{"compound": "tetragonal MgZrIr2", "space_group": "No. 123", "method": "r²SCAN", "closest Mg–Ir contact distance [Å]": 2.77, "closest Zr–Ir contact distance [Å]": 2.77}